DFT results

crystal, space group, method, density [g/cm³], mean distance to the nearest neighbour [Å]
CoIr, P4/mmm, PBE, 16.52, 2.595